DFT results

At the rev-vdW-DF2//r2SCAN+rVV10 level, the reaction MoO2Cl2 → MoO2Cl* + Cl* at a full inhibitor layer of pivalic acid (bound by tBuCOOH → C5H9O* + O* + ½ H2; 2.6 per nm²), less one molecule per cell, on Mo (110), bare (1.54 nm² supercell) (remark: not checked against measurements) shows an energy of the adsorbed products relative to the separated reactants of -4.44 eV.

According to RPBE//rev-vdW-DF2, the surface reaction CCHO(ads) + O(ads) → CCO(ads) + OH(ads) on Ru(10-11) (remark: not checked against measurements) has a reaction energy with each species adsorbed separately of 0.02 eV.